Relaxed structures from a DFT study of Ga on Au's site at the 1/2⟨110⟩ 60° dislocation in Au (Fm-3m)

They can include metastable forms and reference structures, such as a clean host or a free molecule. Learned potentials proposed many of the starting structures, and made any amorphous part.

The defect in the dipole's cell (Au629Ga), relaxed in PBEsol with the first 426 atoms held:
630
Lattice="43.9403 0 -0.7218 1.2405 28.2963 0.7132 0 0 8.6613" pbc="T T T"
Au 30.898 0.944 -0.379
Au 36.045 0.956 -0.277
Au 27.482 3.318 -0.309
Au 32.586 3.256 -0.284
Au 22.343 3.484 -0.265
Au 42.462 10.467 -0.264
Au 44.093 12.923 -0.321
Au 37.706 3.279 -0.156
Au 29.203 5.614 -0.243
Au 34.266 5.583 -0.192
Au 24.117 5.735 -0.234
Au 30.933 7.942 -0.177
Au 25.957 8.037 -0.189
Au 40.888 8.031 -0.162
Au 37.557 10.347 -0.157
Au 39.202 12.779 -0.186
Au 40.848 15.215 -0.201
Au 42.473 17.647 -0.219
Au 41.219 1.049 -0.068
Au 39.33 5.637 -0.109
Au 35.922 7.942 -0.146
Au 32.637 10.303 -0.128
Au 27.719 10.375 -0.126
Au 29.42 12.727 -0.066
Au 34.316 12.698 -0.105
Au 35.974 15.122 -0.09
Au 37.597 17.567 -0.061
Au 42.842 3.41 -0.025
Au 31.095 15.093 -0.016
Au 32.749 17.485 0.031
Au 39.181 20.022 -0.03
Au 34.386 19.933 0.081
Au 32.21 22.332 0.143
Au 37.485 22.38 0.122
Au 33.931 24.628 0.185
Au 3.418 10.666 0.269
Au 39.146 24.696 0.317
Au 30.442 26.945 0.264
Au 35.608 26.94 0.29
Au 1.867 8.208 0.388
Au 1.799 15.387 0.369
Au 40.818 26.998 0.543
Au 42.774 22.468 0.58
Au 0.494 5.775 0.713
Au 44.384 24.811 0.692
Au 2.457 1.239 0.805
Au 4.097 3.591 0.917
Au 33.466 0.942 1.093
Au 28.332 0.979 1.065
Au 7.662 1.351 1.085
Au 30.035 3.273 1.136
Au 35.143 3.259 1.212
Au 24.919 3.391 1.15
Au 19.751 3.582 1.217
Au 31.735 5.588 1.218
Au 26.666 5.664 1.198
Au 21.545 5.822 1.233
Au 5.761 5.899 1.224
Au 43.357 8.107 1.224
Au 40.011 10.398 1.245
Au 41.647 12.837 1.196
Au 43.294 15.285 1.17
Au 38.634 0.983 1.28
Au 9.334 3.659 1.262
Au 14.542 3.7 1.284
Au 36.798 5.597 1.295
Au 16.305 5.97 1.303
Au 33.429 7.931 1.283
Au 28.44 7.978 1.257
Au 38.409 7.977 1.301
Au 23.492 8.119 1.263
Au 18.646 8.322 1.307
Au 30.175 10.324 1.317
Au 35.1 10.313 1.308
Au 36.76 12.731 1.304
Au 38.409 15.168 1.304
Au 40.026 17.601 1.315
Au 41.597 20.023 1.274
Au 43.805 1.14 1.448
Au 40.27 3.332 1.357
Au 41.872 5.698 1.374
Au 11.007 5.981 1.366
Au 9.122 8.33 1.445
Au 13.89 8.419 1.369
Au 31.869 12.694 1.362
Au 33.537 15.089 1.395
Au 35.174 17.517 1.433
Au 10.721 10.801 1.496
Au 36.775 19.988 1.486
Au 4.005 22.616 1.545
Au 2.067 27.171 1.468
Au 5.866 10.718 1.619
Au 7.485 13.149 1.627
Au 9.132 15.587 1.625
Au 32.012 19.907 1.557
Au 7.477 20.34 1.625
Au 34.857 22.341 1.558
Au 31.326 24.63 1.641
Au 5.604 24.982 1.56
Au 7.237 27.334 1.633
Au 4.296 8.295 1.67
Au 4.246 15.476 1.737
Au 5.88 17.917 1.686
Au 2.531 20.204 1.712
Au 40.108 22.419 1.679
Au 36.535 24.66 1.654
Au 33.023 26.926 1.703
Au 0.971 10.565 1.813
Au 2.598 13.026 1.765
Au 0.98 17.745 1.847
Au 38.207 26.967 1.826
Au 41.772 24.726 1.986
Au 43.414 27.073 2.108
Au 1.488 3.501 2.22
Au 3.093 5.848 2.314
Au 5.052 1.319 2.366
Au 30.898 0.944 2.508
Au 36.045 0.956 2.61
Au 10.262 1.38 2.627
Au 27.482 3.318 2.578
Au 32.586 3.256 2.603
Au 22.343 3.484 2.622
Au 6.723 3.623 2.591
Au 29.203 5.614 2.644
Au 42.462 10.467 2.623
Au 44.093 12.923 2.566
Au 44.024 20.101 2.555
Au 37.706 3.279 2.731
Au 11.938 3.695 2.737
Au 17.148 3.66 2.698
Au 34.266 5.583 2.695
Au 24.117 5.735 2.653
Au 18.942 5.908 2.709
Au 30.933 7.942 2.711
Au 35.922 7.942 2.741
Au 25.957 8.037 2.698
Au 40.888 8.031 2.725
Au 21.054 8.219 2.725
Au 37.557 10.347 2.73
Au 39.202 12.779 2.701
Au 40.848 15.215 2.687
Au 42.473 17.647 2.668
Au 41.219 1.049 2.819
Au 39.33 5.637 2.779
Au 8.383 5.939 2.796
Au 13.651 5.997 2.784
Au 11.514 8.386 2.846
Au 16.263 8.397 2.781
Au 32.637 10.303 2.759
Au 27.719 10.375 2.761
Au 29.42 12.727 2.821
Au 34.316 12.698 2.782
Au 35.974 15.122 2.797
Au 37.597 17.567 2.826
Au 42.842 3.41 2.863
Au 13.146 10.839 2.897
Au 31.095 15.093 2.871
Au 32.749 17.485 2.918
Au 39.181 20.022 2.857
Au 1.439 22.538 2.922
Au 3.031 24.902 2.941
Au 6.713 8.3 2.967
Au 8.297 10.752 2.992
Au 9.92 13.196 3.019
Au 34.386 19.933 2.969
Au 32.21 22.332 3.03
Au 37.485 22.38 3.009
Au 6.548 22.679 3.028
Au 4.653 27.264 2.984
Au 5.044 13.1 3.134
Au 6.69 15.538 3.118
Au 8.333 17.971 3.086
Au 4.998 20.283 3.091
Au 33.931 24.628 3.072
Au 8.168 25.039 3.072
Au 3.418 10.666 3.156
Au 3.428 17.845 3.199
Au 39.146 24.696 3.204
Au 30.442 26.945 3.151
Au 35.608 26.94 3.177
Au 9.827 27.364 3.191
Au 1.867 8.208 3.275
Au 1.799 15.387 3.256
Au 40.818 26.998 3.43
Au 42.774 22.468 3.467
Au 0.494 5.775 3.6
Au 44.384 24.811 3.579
Au 2.457 1.239 3.692
Au 4.097 3.591 3.804
Au 33.466 0.942 3.98
Au 28.332 0.979 3.952
Au 7.662 1.351 3.972
Au 30.035 3.273 4.023
Au 24.919 3.391 4.037
Au 35.143 3.259 4.099
Au 19.751 3.582 4.104
Au 9.334 3.659 4.149
Au 31.735 5.588 4.105
Au 26.666 5.664 4.085
Au 21.545 5.822 4.12
Au 5.761 5.899 4.111
Au 28.44 7.978 4.144
Au 43.357 8.107 4.111
Au 40.011 10.398 4.132
Au 41.647 12.837 4.083
Au 43.294 15.285 4.057
Au 38.634 0.983 4.167
Au 40.27 3.332 4.244
Au 14.542 3.7 4.171
Au 36.798 5.597 4.182
Au 16.305 5.97 4.191
Au 33.429 7.931 4.17
Au 38.409 7.977 4.188
Au 23.492 8.119 4.15
Au 18.646 8.322 4.194
Au 30.175 10.324 4.204
Au 35.1 10.313 4.195
Au 31.869 12.694 4.249
Au 36.76 12.731 4.191
Au 38.409 15.168 4.191
Au 40.026 17.601 4.202
Au 41.597 20.023 4.161
Au 43.805 1.14 4.335
Au 41.872 5.698 4.261
Au 11.007 5.981 4.253
Au 9.122 8.33 4.332
Au 13.89 8.419 4.257
Au 33.537 15.089 4.282
Au 35.174 17.517 4.32
Au 10.721 10.801 4.383
Au 32.012 19.907 4.444
Au 36.775 19.988 4.373
Au 34.857 22.341 4.445
Au 4.005 22.616 4.433
Au 5.604 24.982 4.447
Au 2.067 27.171 4.355
Au 5.866 10.718 4.506
Au 7.485 13.149 4.514
Au 9.132 15.587 4.512
Au 7.477 20.34 4.512
Au 31.326 24.63 4.528
Au 36.535 24.66 4.541
Au 7.237 27.334 4.52
Au 4.296 8.295 4.557
Au 4.246 15.476 4.624
Au 5.88 17.917 4.573
Au 2.531 20.204 4.599
Au 40.108 22.419 4.566
Au 33.023 26.926 4.59
Au 0.971 10.565 4.7
Au 2.598 13.026 4.652
Au 0.98 17.745 4.734
Au 38.207 26.968 4.713
Au 41.772 24.726 4.873
Au 43.414 27.073 4.996
Au 1.488 3.501 5.107
Au 3.093 5.848 5.201
Au 5.052 1.319 5.253
Au 30.898 0.944 5.395
Au 44.024 20.101 5.442
Au 36.045 0.956 5.497
Au 10.262 1.38 5.514
Au 27.482 3.318 5.465
Au 32.586 3.256 5.49
Au 22.343 3.484 5.51
Au 6.723 3.623 5.478
Au 29.203 5.614 5.531
Au 24.117 5.735 5.54
Au 42.462 10.467 5.51
Au 44.093 12.923 5.453
Au 37.706 3.279 5.618
Au 11.938 3.695 5.624
Au 17.148 3.66 5.586
Au 34.266 5.583 5.582
Au 18.942 5.908 5.596
Au 30.933 7.942 5.598
Au 35.922 7.942 5.628
Au 25.957 8.037 5.586
Au 40.888 8.031 5.612
Au 21.054 8.219 5.612
Au 32.637 10.303 5.647
Au 37.557 10.347 5.617
Au 27.719 10.375 5.648
Au 39.202 12.779 5.588
Au 40.848 15.215 5.574
Au 42.473 17.647 5.555
Au 41.219 1.049 5.706
Au 39.33 5.637 5.666
Au 8.383 5.94 5.683
Au 13.651 5.997 5.671
Au 11.514 8.386 5.733
Au 16.263 8.397 5.668
Au 29.42 12.727 5.709
Au 34.316 12.698 5.669
Au 35.974 15.122 5.685
Au 37.597 17.567 5.713
Au 39.181 20.022 5.744
Au 42.842 3.41 5.75
Au 13.145 10.839 5.784
Au 31.095 15.093 5.758
Au 32.749 17.485 5.805
Au 1.439 22.538 5.809
Au 3.031 24.902 5.828
Au 6.713 8.3 5.855
Au 8.297 10.752 5.879
Au 9.92 13.196 5.906
Au 34.386 19.933 5.856
Au 32.21 22.332 5.917
Au 37.485 22.38 5.896
Au 6.548 22.679 5.916
Au 4.653 27.264 5.871
Au 3.418 10.666 6.043
Au 5.044 13.1 6.021
Au 6.69 15.538 6.005
Au 8.333 17.971 5.973
Au 4.998 20.283 5.978
Au 33.931 24.628 5.959
Au 8.168 25.039 5.959
Au 30.442 26.945 6.038
Au 1.799 15.387 6.143
Au 3.428 17.845 6.086
Au 39.146 24.696 6.091
Au 35.608 26.94 6.064
Au 9.827 27.364 6.078
Au 1.867 8.208 6.162
Au 40.818 26.998 6.317
Au 42.774 22.468 6.354
Au 0.494 5.775 6.487
Au 44.384 24.811 6.466
Au 2.457 1.239 6.579
Au 4.097 3.591 6.692
Au 28.332 0.979 6.839
Au 33.466 0.942 6.867
Au 7.662 1.351 6.859
Au 30.035 3.273 6.91
Au 24.919 3.391 6.925
Au 43.294 15.285 6.944
Au 35.143 3.259 6.987
Au 19.751 3.582 6.991
Au 9.334 3.659 7.037
Au 31.735 5.588 6.992
Au 26.666 5.664 6.973
Au 21.545 5.822 7.007
Au 5.761 5.899 6.998
Au 28.44 7.978 7.031
Au 23.492 8.119 7.038
Au 43.357 8.107 6.999
Au 40.011 10.398 7.019
Au 41.647 12.837 6.971
Au 41.597 20.023 7.048
Au 38.634 0.983 7.053
Au 40.27 3.332 7.131
Au 14.542 3.7 7.058
Au 36.798 5.597 7.069
Au 41.872 5.698 7.149
Au 11.007 5.981 7.14
Au 16.305 5.97 7.078
Au 33.429 7.931 7.057
Au 38.409 7.977 7.075
Au 18.646 8.322 7.081
Au 13.89 8.419 7.144
Au 30.175 10.324 7.091
Au 35.1 10.313 7.083
Au 31.869 12.694 7.136
Au 36.76 12.731 7.079
Au 38.409 15.168 7.079
Au 40.026 17.601 7.09
Au 43.805 1.14 7.223
Au 9.122 8.33 7.219
Au 33.537 15.089 7.17
Au 35.174 17.517 7.208
Au 2.067 27.171 7.242
Au 10.721 10.801 7.27
Au 32.012 19.907 7.332
Au 36.775 19.988 7.26
Au 34.857 22.341 7.333
Au 4.005 22.616 7.32
Au 5.604 24.982 7.334
Au 4.296 8.295 7.444
Au 5.866 10.718 7.393
Au 7.485 13.149 7.402
Au 9.132 15.587 7.399
Au 7.477 20.34 7.399
Au 31.326 24.63 7.415
Au 36.535 24.66 7.429
Au 7.237 27.334 7.407
Au 2.598 13.026 7.539
Au 4.246 15.476 7.511
Au 5.88 17.917 7.461
Au 2.531 20.204 7.486
Au 40.108 22.419 7.454
Au 33.023 26.926 7.478
Au 0.971 10.565 7.586
Au 0.98 17.745 7.621
Au 38.207 26.967 7.601
Au 41.772 24.726 7.76
Au 43.414 27.073 7.883
Au 1.488 3.502 7.994
Au 5.052 1.319 8.14
Au 3.093 5.848 8.088
Au 44.024 20.101 8.33
Au 10.262 1.38 8.401
Au 6.723 3.623 8.365
Au 11.938 3.695 8.511
Au 17.148 3.66 8.472
Au 18.942 5.908 8.483
Au 21.054 8.219 8.499
Au 8.383 5.939 8.569
Au 13.651 5.997 8.558
Au 11.514 8.386 8.62
Au 16.263 8.397 8.555
Au 6.713 8.3 8.741
Au 13.146 10.839 8.671
Au 1.439 22.538 8.695
Au 3.031 24.902 8.715
Au 8.297 10.752 8.766
Au 9.92 13.196 8.793
Au 6.548 22.679 8.802
Au 8.168 25.039 8.846
Au 4.653 27.264 8.757
Au 5.044 13.1 8.908
Au 6.69 15.538 8.892
Au 8.333 17.971 8.86
Au 4.998 20.283 8.865
Au 3.428 17.845 8.973
Au 9.827 27.364 8.965
Au 25.764 1.051 -0.358
Au 20.598 1.247 -0.285
Au 24.541 12.892 -0.037
Au 26.216 15.231 0.033
Au 21.352 15.455 0.072
Au 27.897 17.572 0.098
Au 23.057 17.78 0.141
Au 29.634 19.94 0.146
Au 24.827 20.126 0.202
Ga 19.93 20.307 0.228
Au 26.926 22.433 0.219
Au 28.72 24.678 0.229
Au 21.764 22.615 0.277
Au 23.537 24.869 0.305
Au 25.277 27.103 0.326
Au 18.399 25.011 0.351
Au 20.109 27.294 0.401
Au 23.183 1.143 1.118
Au 18.012 1.335 1.196
Au 12.849 1.399 1.22
Au 25.275 10.454 1.323
Au 20.419 10.669 1.357
Au 15.574 10.832 1.417
Au 26.977 12.796 1.391
Au 22.109 13.008 1.425
Au 12.357 13.236 1.533
Au 17.241 13.2 1.47
Au 28.653 15.142 1.454
Au 23.785 15.338 1.498
Au 18.919 15.555 1.528
Au 30.321 17.503 1.511
Au 14.024 15.637 1.563
Au 25.476 17.678 1.569
Au 20.609 17.927 1.58
Au 10.79 18.01 1.618
Au 15.72 18.012 1.604
Au 27.244 20.021 1.62
Au 22.365 20.228 1.649
Au 12.461 20.395 1.638
Au 17.48 20.356 1.646
Au 29.556 22.365 1.625
Au 9.081 22.723 1.625
Au 24.324 22.521 1.694
Au 14.145 22.739 1.704
Au 19.225 22.658 1.721
Au 26.119 24.762 1.711
Au 10.732 25.063 1.705
Au 27.859 27.006 1.733
Au 20.953 24.951 1.78
Au 15.844 25.059 1.791
Au 22.687 27.201 1.809
Au 12.408 27.381 1.826
Au 17.543 27.353 1.864
Au 25.763 1.049 2.529
Au 20.598 1.246 2.602
Au 15.43 1.387 2.662
Au 22.843 10.556 2.778
Au 17.998 10.772 2.827
Au 24.541 12.893 2.85
Au 19.678 13.118 2.887
Au 14.797 13.238 2.942
Au 26.216 15.231 2.92
Au 21.353 15.46 2.956
Au 11.576 15.626 3.032
Au 16.471 15.607 2.988
Au 27.896 17.573 2.987
Au 23.046 17.794 3.025
Au 13.254 18.025 3.05
Au 18.168 17.957 3.05
Au 29.636 19.94 3.032
Au 24.829 20.126 3.089
Au 19.929 20.301 3.098
Au 9.963 20.379 3.067
Au 14.96 20.389 3.095
Au 26.922 22.432 3.104
Au 11.614 22.741 3.112
Au 28.719 24.678 3.116
Au 21.766 22.611 3.17
Au 16.683 22.714 3.163
Au 23.531 24.863 3.193
Au 18.394 25.017 3.242
Au 13.292 25.069 3.205
Au 25.274 27.1 3.213
Au 20.109 27.293 3.288
Au 14.977 27.383 3.305
Au 23.182 1.144 4.005
Au 18.012 1.333 4.083
Au 12.848 1.4 4.107
Au 25.275 10.453 4.21
Au 20.419 10.671 4.243
Au 15.572 10.831 4.304
Au 26.977 12.796 4.278
Au 22.111 13.002 4.31
Au 28.653 15.142 4.341
Au 12.357 13.235 4.42
Au 17.239 13.196 4.357
Au 23.783 15.344 4.382
Au 18.918 15.541 4.417
Au 30.322 17.504 4.398
Au 14.023 15.635 4.45
Au 25.47 17.681 4.454
Au 20.617 17.89 4.484
Au 10.792 18.01 4.505
Au 15.712 18.009 4.492
Au 27.248 20.022 4.507
Au 12.454 20.395 4.524
Au 17.451 20.356 4.549
Au 29.553 22.364 4.511
Au 9.08 22.723 4.512
Au 22.389 20.222 4.554
Au 24.331 22.52 4.582
Au 14.151 22.738 4.589
Au 19.215 22.667 4.62
Au 26.119 24.763 4.598
Au 10.732 25.063 4.592
Au 27.859 27.006 4.621
Au 20.952 24.952 4.668
Au 15.846 25.053 4.677
Au 22.687 27.201 4.697
Au 12.408 27.381 4.713
Au 17.54 27.357 4.753
Au 25.762 1.049 5.416
Au 20.596 1.246 5.489
Au 15.429 1.387 5.551
Au 22.843 10.555 5.667
Au 17.997 10.77 5.715
Au 24.54 12.894 5.735
Au 19.677 13.112 5.777
Au 14.797 13.238 5.829
Au 26.216 15.232 5.806
Au 21.355 15.446 5.841
Au 11.576 15.626 5.919
Au 16.471 15.608 5.876
Au 27.897 17.573 5.871
Au 23.048 17.791 5.919
Au 13.253 18.025 5.939
Au 18.17 17.957 5.928
Au 29.636 19.94 5.921
Au 24.828 20.125 5.98
Au 19.927 20.297 6.022
Au 9.963 20.379 5.957
Au 14.955 20.388 5.982
Au 26.924 22.433 5.994
Au 21.768 22.609 6.047
Au 11.615 22.741 5.998
Au 28.72 24.678 6.003
Au 16.683 22.714 6.058
Au 23.53 24.863 6.08
Au 18.397 25.006 6.13
Au 13.292 25.069 6.091
Au 25.273 27.1 6.1
Au 20.106 27.291 6.177
Au 14.977 27.384 6.19
Au 23.181 1.143 6.892
Au 18.011 1.334 6.97
Au 12.849 1.4 6.994
Au 25.275 10.454 7.097
Au 20.419 10.668 7.131
Au 15.573 10.832 7.191
Au 26.976 12.797 7.165
Au 22.109 13.005 7.199
Au 17.24 13.198 7.245
Au 28.653 15.143 7.228
Au 12.357 13.236 7.307
Au 23.784 15.337 7.269
Au 18.917 15.547 7.305
Au 14.024 15.637 7.338
Au 30.321 17.503 7.285
Au 25.477 17.676 7.34
Au 20.617 17.891 7.375
Au 10.79 18.01 7.392
Au 15.72 18.012 7.381
Au 27.244 20.021 7.394
Au 12.461 20.395 7.412
Au 17.467 20.358 7.447
Au 29.557 22.365 7.399
Au 9.082 22.723 7.399
Au 22.359 20.225 7.461
Au 24.325 22.521 7.47
Au 19.234 22.631 7.527
Au 14.146 22.739 7.476
Au 26.119 24.762 7.485
Au 10.733 25.063 7.479
Au 27.859 27.006 7.507
Au 20.95 24.948 7.554
Au 15.842 25.058 7.562
Au 22.685 27.201 7.584
Au 12.408 27.381 7.6
Au 17.543 27.351 7.638
Au 15.43 1.386 8.437
Au 22.842 10.557 8.554
Au 17.997 10.77 8.602
Au 19.677 13.114 8.664
Au 14.796 13.236 8.717
Au 11.575 15.625 8.806
Au 16.47 15.607 8.763
Au 13.253 18.024 8.825
Au 18.18 17.975 8.818
Au 9.966 20.379 8.843
Au 14.962 20.388 8.871
Au 11.614 22.741 8.886
Au 16.672 22.724 8.942
Au 13.291 25.069 8.979
Au 14.977 27.384 9.078

The defect in the perfect supercell (Au242Ga), relaxed in PBEsol with the first 39 atoms held:
243
Lattice="22.5026 0 1.4436 12.5015 21.2157 1.4436 0 0 8.6613" pbc="T T T"
Au 7.501 7.072 1.444
Au 9.168 9.429 1.444
Au 8.334 4.715 2.887
Au 10.001 7.072 2.887
Au 6.667 9.429 2.887
Au 11.668 9.429 2.887
Au 18.336 11.787 2.887
Au 23.336 11.787 2.887
Au 20.002 14.144 2.887
Au 21.669 16.501 2.887
Au 7.501 7.072 4.331
Au 9.168 9.429 4.331
Au 20.836 11.787 4.331
Au 25.836 11.787 4.331
Au 22.503 14.144 4.331
Au 8.334 4.715 5.774
Au 10.001 7.072 5.774
Au 6.667 9.429 5.774
Au 11.668 9.429 5.774
Au 18.336 11.787 5.774
Au 23.336 11.787 5.774
Au 20.002 14.144 5.774
Au 21.669 16.501 5.774
Au 7.501 7.072 7.218
Au 9.168 9.429 7.218
Au 20.836 11.787 7.218
Au 25.836 11.787 7.218
Au 22.503 14.144 7.218
Au 8.334 4.715 8.661
Au 10.001 7.072 8.661
Au 6.667 9.429 8.661
Au 11.668 9.429 8.661
Au 18.336 11.787 8.661
Au 23.336 11.787 8.661
Au 20.002 14.144 8.661
Au 21.669 16.501 8.661
Au 20.836 11.787 10.105
Au 25.836 11.787 10.105
Au 22.503 14.144 10.105
Au 2.499 -0.001 1.445
Au 7.503 0.001 1.44
Au 12.505 0.001 1.445
Au 17.522 0.002 1.437
Au 19.177 2.333 1.429
Au 4.166 2.355 1.442
Au 9.166 2.358 1.445
Au 14.167 2.357 1.445
Au 5.833 4.714 1.444
Au 10.834 4.715 1.444
Au 15.835 4.716 1.444
Au 12.502 7.071 1.444
Au 17.504 7.069 1.443
Au 14.169 9.428 1.442
Au 10.834 11.787 1.444
Au 15.836 11.788 1.442
Au 12.499 14.147 1.443
Au 14.169 16.501 1.444
Au 5.009 0 2.886
Au 10.001 0.001 2.886
Au 15.003 0.002 2.891
Au 20.004 -0.002 2.863
Au 1.669 2.355 2.886
Au 6.664 2.357 2.888
Au 11.667 2.357 2.889
Au 16.674 2.356 2.883
Au 21.672 2.36 2.891
Au 3.332 4.714 2.887
Au 13.335 4.713 2.888
Au 18.336 4.712 2.885
Au 23.336 4.714 2.886
Au 5 7.072 2.887
Au 15.003 7.072 2.888
Au 20.002 7.071 2.885
Au 25.003 7.072 2.886
Au 16.669 9.43 2.884
Au 21.669 9.429 2.887
Au 26.671 9.431 2.887
Au 8.335 11.787 2.888
Au 13.335 11.786 2.885
Au 28.338 11.789 2.887
Au 10.002 14.146 2.886
Au 15.002 14.145 2.887
Au 25.005 14.146 2.887
Au 30.005 14.147 2.887
Au 11.669 16.503 2.889
Au 16.669 16.504 2.887
Au 26.673 16.505 2.887
Au 31.673 16.507 2.886
Au 13.332 18.861 2.883
Au 18.338 18.86 2.888
Au 23.339 18.859 2.887
Au 28.346 18.863 2.886
Au 33.33 18.877 2.878
Au 2.501 -0.001 4.327
Au 7.504 0 4.332
Au 12.495 0.001 4.332
Au 17.51 0.004 4.332
Au 4.164 2.356 4.332
Au 9.165 2.357 4.331
Au 14.172 2.356 4.331
Au 19.171 2.354 4.327
Au 5.833 4.714 4.331
Au 10.834 4.714 4.331
Au 15.838 4.711 4.33
Au 20.833 4.717 4.329
Au 12.502 7.071 4.33
Au 17.501 7.076 4.33
Au 22.502 7.071 4.33
Au 14.168 9.431 4.33
Au 19.17 9.428 4.33
Au 24.169 9.429 4.33
Au 10.834 11.788 4.331
Au 15.836 11.785 4.33
Au 12.503 14.14 4.33
Au 17.502 14.145 4.33
Au 27.504 14.145 4.331
Au 14.167 16.506 4.331
Au 19.169 16.503 4.33
Au 24.171 16.503 4.331
Au 29.172 16.502 4.332
Au 15.833 18.861 4.33
Au 20.84 18.86 4.331
Au 25.841 18.861 4.33
Au 30.835 18.854 4.338
Au 4.999 0 5.774
Au 10.001 0 5.778
Au 15.005 0.002 5.773
Au 20.002 0.003 5.796
Au 1.659 2.355 5.776
Au 6.666 2.357 5.775
Au 11.667 2.357 5.774
Au 16.674 2.356 5.778
Au 21.673 2.363 5.766
Au 3.331 4.712 5.775
Au 13.336 4.712 5.774
Au 18.336 4.713 5.772
Au 23.335 4.715 5.774
Au 4.999 7.071 5.774
Au 15.002 7.072 5.774
Au 20.003 7.07 5.775
Au 25.003 7.072 5.774
Au 16.669 9.43 5.776
Au 21.669 9.428 5.774
Au 26.67 9.43 5.775
Au 8.335 11.787 5.775
Au 13.335 11.786 5.776
Au 28.337 11.788 5.774
Au 10.002 14.146 5.776
Au 15.001 14.144 5.773
Au 25.003 14.145 5.775
Au 30.005 14.145 5.775
Au 11.668 16.505 5.776
Au 16.669 16.504 5.773
Au 26.672 16.503 5.775
Au 31.674 16.499 5.776
Au 13.332 18.861 5.778
Au 18.338 18.86 5.772
Au 23.341 18.859 5.774
Au 28.336 18.862 5.776
Au 33.337 18.863 5.776
Au 34.998 21.213 5.773
Au 2.494 0.001 7.216
Au 7.499 0 7.219
Au 12.508 0 7.219
Au 17.524 0.004 7.231
Au 22.484 0.001 7.225
Au 19.178 2.34 7.226
Au 4.164 2.356 7.218
Au 9.167 2.357 7.218
Au 14.167 2.356 7.218
Au 5.833 4.714 7.218
Au 10.834 4.714 7.218
Au 15.836 4.716 7.216
Au 20.835 4.709 7.219
Au 12.502 7.071 7.218
Au 17.505 7.069 7.218
Au 22.502 7.069 7.218
Au 14.168 9.428 7.219
Au 19.17 9.43 7.217
Au 24.169 9.428 7.218
Au 10.835 11.787 7.218
Au 15.835 11.788 7.218
Au 12.5 14.148 7.218
Au 17.501 14.145 7.217
Au 27.504 14.145 7.219
Au 14.169 16.501 7.216
Au 19.169 16.502 7.217
Au 24.171 16.503 7.218
Au 29.171 16.503 7.219
Au 15.838 18.86 7.216
Au 20.839 18.858 7.217
Au 25.84 18.862 7.22
Au 30.836 18.857 7.214
Au 4.996 0.001 8.661
Au 10.006 0 8.661
Au 15.01 0.001 8.664
Ga 20.004 0 8.661
Au 21.654 2.333 8.66
Au 1.661 2.352 8.659
Au 6.667 2.358 8.662
Au 11.666 2.357 8.662
Au 16.663 2.363 8.661
Au 3.331 4.711 8.661
Au 13.335 4.714 8.661
Au 18.338 4.708 8.661
Au 23.335 4.712 8.661
Au 5 7.07 8.661
Au 15.004 7.072 8.661
Au 20.003 7.071 8.661
Au 25.004 7.073 8.661
Au 16.67 9.428 8.66
Au 21.669 9.429 8.661
Au 26.671 9.431 8.661
Au 8.334 11.787 8.662
Au 13.334 11.788 8.662
Au 28.339 11.789 8.662
Au 10.001 14.145 8.661
Au 15 14.145 8.661
Au 25.004 14.147 8.662
Au 30.006 14.148 8.662
Au 11.666 16.509 8.661
Au 16.669 16.502 8.661
Au 26.674 16.506 8.662
Au 31.672 16.511 8.665
Au 13.342 18.855 8.661
Au 18.339 18.859 8.661
Au 23.338 18.859 8.662
Au 28.345 18.865 8.664
Au 33.331 18.884 8.674
Au 22.484 -0.002 10.092
Au 20.835 4.707 10.101
Au 22.502 7.069 10.104
Au 19.169 9.43 10.104
Au 24.169 9.428 10.105
Au 17.502 14.145 10.105
Au 27.503 14.144 10.105
Au 19.169 16.502 10.104
Au 24.171 16.503 10.105
Au 29.173 16.505 10.106
Au 15.839 18.861 10.105
Au 20.838 18.859 10.105
Au 25.841 18.861 10.105
Au 30.854 18.884 10.107
